Calculated properties

| formula | space group | case | expt. | theory | remark | formation energy [eV] |
|---|---|---|---|---|---|---|
| TiSnS3Se | Ima2 | neutral Sn vacancy, 24-atom cell, from the pure elements | - | SevenNet-l3i5 (machine-learned potential) | - | 2.43 |
| C5 Nb2 Ta3 | C2/m, monoclinic | neutral vacancy on the Nb sublattice (V_Nb), 30-atom supercell, referenced to the pure elements | - | rev-vdW-DF2 | doubtful: it includes the strain energy of another functional's geometry | 4.08 |
| Na1 O8 V3 | P2_1/m, monoclinic | neutral native O interstitial (O_i), 48-atom supercell, referenced to the pure elements | - | PW91 | doubtful: it includes the strain energy of another functional's geometry | 0.97 |
| Ba1 Cd1 H2 Sn1 | P3m1, trigonal | neutral vacancy on the Sn sublattice (V_Sn), 40-atom supercell, referenced to the pure elements | - | PBE+D3 | doubtful: it includes the strain energy of another functional's geometry | 2.13 |
| Mg1 O2 Zn1 | R3m, rhombohedral | neutral native O interstitial (O_i), 28-atom supercell, referenced to the pure elements | - | PBE+D3(BJ) | doubtful: it includes the strain energy of another functional's geometry | 1.53 |
| W3MoN4 | Cm | neutral N vacancy (next to 6 W), 24-atom cell, from the pure elements | - | PET-MAD-S 1.6 (machine-learned potential) | - | 0.59 |
| C2 Ge3 Si5 | Cm, monoclinic | neutral vacancy on the Ge sublattice (V_Ge) (site 2 of 3), 30-atom supercell, referenced to the pure elements | - | r²SCAN | - | 2.16 |
| Ge3 N8 Si2 Sn1 | R3m, rhombohedral | neutral vacancy on the N sublattice (V_N) (next to 2 Ge and 2 Si), 28-atom supercell, referenced to the pure elements | - | PET-OMat-S (machine-learned potential) | - | 2.70 |
| Sn1 Te2 | I4_1/amd, tetragonal | neutral vacancy on the Te sublattice (V_Te), 24-atom simulation cell, Te-rich chemical potentials | - | LDA | - | 0.41 |
| Hf2 N8 Sn3 Zr1 | P1, triclinic | neutral vacancy on the N sublattice (V_N) (site 5 of 8), 28-atom supercell, referenced to the pure elements | - | r²SCAN | doubtful: it includes the strain energy of another functional's geometry | 1.56 |
| zinc-blende GaP | F-43m | neutral P vacancy, 32-atom cell, P-rich | - | PBE+D3(BJ) | doubtful: it includes the strain energy of another functional's geometry | 3.48 |
| Mo3CrN4 | P-3m1 | neutral N interstitial, 32-atom cell, from the pure elements | - | MACE-MPA-0 (machine-learned potential) | - | 2.72 |
| Al1 Cu1 Ir1 | Pmmm, orthorhombic | neutral vacancy on the Al sublattice (V_Al), 24-atom supercell, referenced to the pure elements | - | PET-MAD-S 1.6 (machine-learned potential) | - | 3.48 |
| Mo3 W1 | P4/mmm, tetragonal | neutral Mo on the W site (Mo_W), 32-atom simulation cell, W-rich chemical potentials | - | r²SCAN | doubtful: it includes the strain energy of another functional's geometry | 0.00 |
| S4 V1 W1 | P-6m2, hexagonal | neutral Cu interstitial (Cu_i), 24-atom supercell, referenced to the pure elements | - | r²SCAN | doubtful: it includes the strain energy of another functional's geometry | 0.44 |
| cubic MnZrF6 | Fm-3m, cubic | neutral vacancy on the Mn sublattice (V_Mn), 32-atom supercell, referenced to the pure elements | - | r²SCAN | - | 7.84 |
| NbWS3Se | - | neutral W vacancy in a sheet, 36-atom cell, from the pure elements | - | PET-OMat-S (machine-learned potential) | - | 5.40 |
| Ge1 Si7 | R3, rhombohedral | neutral vacancy on the Ge sublattice (V_Ge), 32-atom simulation cell, Si-rich chemical potentials | - | LDA | doubtful: it includes the strain energy of another functional's geometry | 3.19 |
| As2 Ga1 In3 P2 | Amm2, orthorhombic | neutral Ga on the In site (Ga_In) (site 2 of 2), 32-atom supercell, referenced to the pure elements | - | PBEsol | - | -0.23 |
| Al2 As3 Ga2 P1 | P3m1, trigonal | neutral vacancy on the As sublattice (V_As) (next to 1 Al and 3 Ga), 32-atom supercell, referenced to the pure elements | - | MACE-MPA-0 (machine-learned potential) | - | 2.99 |
| Cd1 Mg1 S4 Zn2 | P3m1, trigonal | neutral vacancy on the S sublattice (V_S) (next to 1 Cd and 3 Zn), 32-atom supercell, referenced to the pure elements | - | MACE-MPA-0 (machine-learned potential) | - | 3.21 |
| Ba2 O9 Sr1 Ti3 | P4mm, tetragonal | neutral vacancy on the O sublattice (V_O) (site 2 of 6), 30-atom supercell, referenced to the pure elements | - | PBE | - | 5.14 |
| C3 Hf2 Ti1 | P-3m1, trigonal | neutral native C interstitial (C_i), 24-atom supercell, referenced to the pure elements | - | PBE | doubtful: it includes the strain energy of another functional's geometry | 2.97 |
| Cd1 Mg4 Se5 | Cm, monoclinic | neutral vacancy on the Mg sublattice (V_Mg) (site 3 of 4), 30-atom supercell, referenced to the pure elements | - | MACE-MPA-0 (machine-learned potential) | - | 4.16 |
| Cu | I4/mmm, tetragonal | neutral single vacancy (V_Cu), (001) biaxial strain ε = -0.8%, 27-atom cell, relative to the pure elements | Cu (fcc, Fm-3m): vacancy formation energy 1.17 eV (differential dilatometry) | PET-MAD-S 1.6 (machine-learned potential) | - | 1.21 |
| As1 Si1 Ta1 | P4/nmm, tetragonal | neutral native As interstitial (As_i), 24-atom supercell, referenced to the pure elements | - | PBEsol | - | 6.63 |
| Al1 Ga1 P2 | R3m, rhombohedral | neutral vacancy on the Ga sublattice (V_Ga), 28-atom supercell, referenced to the pure elements | - | PBE+D3(BJ) | doubtful: it includes the strain energy of another functional's geometry | 3.14 |
| ZnSnN2 | R3m | neutral N vacancy (next to 3 Sn and 1 Zn), 28-atom cell, from the pure elements | - | PBE | - | 1.25 |
| Ge1 Si3 | R3, rhombohedral | neutral vacancy on the Ge sublattice (V_Ge) (site 2 of 3), 24-atom simulation cell, Si-rich chemical potentials | - | PBE | - | 3.38 |
| CdGa2GeN4 | I-4 | neutral Ge-on-Cd antisite, 32-atom cell, from the pure elements | - | PBE+D3(BJ) | doubtful: it includes the strain energy of another functional's geometry | 1.76 |
| cubic BAs | F-43m | neutral B-on-As antisite, 54-atom cell, As-rich | - | PBE | - | 2.38 |
| C3 Si2 Sn1 | P3m1, trigonal | neutral vacancy on the Sn sublattice (V_Sn) (site 2 of 2), 36-atom supercell, referenced to the pure elements | - | PBE | - | 4.57 |